r2SCAN+rVV10 predicts that one Ne atom in amorphous HfAl2O5 (at one cell's lowest site, centred 2.3 Å from the nearest atom of the undisturbed glass, closest contact Ne to O 2.46 Å, at rest) (remark: a learned potential made the glass) has a q_Bader(Ne) of -0.05 e, a Δr_max of the host atoms of 0.16 Å and a strain energy E_strain of the host glass of 0.10 eV.
r2SCAN+rVV10 predicts that one Ne atom in MgSiO3 with an amorphous structure (most favorable site in one cell, center to nearest glass atom 2.51 Å before insertion, shortest contact after insertion 2.49 Å for Ne–Mg, no thermal motion) (remark: a learned potential made the glass; bonds of the glass change) has a q_Bader(Ne) of -0.03 e, a Δr_max of the host atoms of 0.66 Å and a strain energy E_strain of the host glass of -0.02 eV.
r2SCAN+rVV10 gives one Ne atom in GeSe2 with an amorphous structure (at one cell's bottleneck, in a ring of 10 Ge and 10 Se atoms, centred 2.53 Å from the nearest atom of the undisturbed glass, closest contact Ne to Se 2.77 Å, at the transition state) (remark: a learned potential made the glass; the top is approximate, as no saddle converged) a q_Bader(Ne) of -0.06 e, a Δr_max of the host atoms of 0.47 Å and a strain energy E_strain of the host glass of 0.17 eV.
r2SCAN+rVV10 predicts that one Ne atom in Sc2O3 with an amorphous structure (most favorable site in one cell, center to nearest glass atom 2.06 Å before insertion, shortest contact after insertion 2.33 Å for Ne–O, no thermal motion) (remark: a learned potential made the glass) has a q_Bader(Ne) of -0.07 e, a Δr_max of the host atoms of 0.31 Å and a strain energy E_strain of the host glass of 0.31 eV.
r2SCAN+rVV10 gives one Ne atom in SnO2 with an amorphous structure (most favorable site in one cell, center to nearest glass atom 2.38 Å before insertion, shortest contact after insertion 2.49 Å for Ne–O, no thermal motion) (remark: a learned potential made the glass) a q_Bader(Ne) of -0.04 e, a Δr_max of the host atoms of 0.12 Å and a strain energy E_strain of the host glass of 0.05 eV.